{"compound": "HfZr2SnS8", "space_group": "P3m1", "system": "Br substituting for S (site 1 of 8), 1 in 24", "method": "DFT (LDA)", "remark": "doubtful: it includes the strain energy of another functional's geometry", "substitutional energy [eV]": -0.09}